Computed values

According to DD-PBE0 on HSE06 geometries, the Zr_{i} defect in monoclinic zirconium oxide (charge +1, spin 1/2, about C1 symmetry, nucleus: Zr with 7 O at 2.13 to 2.44 Å and 2 Zr at 2.57 to 2.76 Å, part of the defect and with the most spin) (remark: not checked against measurements) has a quadrupole coupling eQVzz/h of ⁹¹Zr of -52.6 MHz.